First-principles data

formula & space group & case & method & remark & Hill-averaged Young's modulus [GPa] \\
\hline
ordered Cr2Al0.5Ga0.5 & P4/nmm & periodic 2/2 multilayer & DFT (PBEsol) & doubtful: the cells may be in different spin or electronic states, so their differences needn't come from the stated change & 270.5 \\